Within rev-vdW-DF2, α-In₂Se₃-structured Ga₂Te₃ bilayer, face to face through the fourfold sides, AcBbA BcCaB → AcBbA CaAbC sliding (stacking written from the bottom layer up, anion sites capitalized) (remark: not checked against measurements; rough, as the gap is nearly or fully closed; a layer's own planes slip at some shifts, so it may keep its form only by symmetry) is found to have a shift in the vacuum electrostatic potential step, Δ(V_above − V_below) of 26.3 mV and a switchable P_2D (half the absolute change in vertical dipole per area) of 0.116 pC/m.